formula & space group & case & method & remark & result \\
\hline
gaseous Sc(MeCp)2 & - & name: bis(methylcyclopentadienyl)scandium & G0W0@ωB97X-D3(BJ)//ωB97X-D3(BJ) & not checked against measurements & binding energy of occupied level 19 counted down from the HOMO, degenerate levels counted once 26.4 eV; binding energy of occupied level 20 counted down from the HOMO, degenerate levels counted once 35.3 eV; binding energy of occupied level 21 counted down from the HOMO, degenerate levels counted once 36.3 eV \\
diamond cubic Si & Fd-3m & Pt on Si's site next to interstitial Na, charge 0, spin 1/2, about C1 symmetry, nucleus: Si with 1 Pt at 2.32 Å and 3 Si at 2.33 to 2.38 Å, 2.32 Å from the atom with the most spin & r²SCAN on HSE06 geometries & the ground state is unsure & ∫(ρ↑ − ρ↓) dV over the atom's Voronoi cell 0.106 electrons \\
elementary step MoO2Br2* → MoO2Br* + Br* on the Si termination of tetragonal MoSi2(112) at 5.6 nm⁻² I precoverage & - & 1.24 nm² surface supercell & harmonic transition-state theory on r²SCAN+rVV10//rev-vdW-DF2 & the same calculation in rev-vdW-DF2 missed its lab check on clean surfaces' barriers; the surface itself rearranges; the layer rearranges into a higher form than its reference, and a lower one may exist; the search may have missed a lower arrangement of the layer; may be too fast, as any rise to the separated fragments isn't counted & lg(k_fwd/s⁻¹) at 200 °C 0.0; lg(k_fwd/s⁻¹) at 300 °C 2.2; lg(k_fwd/s⁻¹) at 400 °C 3.8; log10(sr) at 300 °C, with sr the reactive sticking coefficient without blocking by the layer 0.0 \\
one Sc atom on free-standing nanoporous graphene with a F-terminated one-ring pore (6 C atoms removed, 6 rim atoms each bonded to one F) & - & - & HSE06+rVV10 on r²SCAN+rVV10 geometries & not checked against measurements; a trap on the path costs more to leave; leaving the opening costs more & through-sheet diffusion barrier from where the atom lands 0.38 eV \\